DFT results

## cubic LiSn3Se4 (Pm-3m)
r²SCAN+rVV10 results
mean atomic volume: 24.5 Å³/atom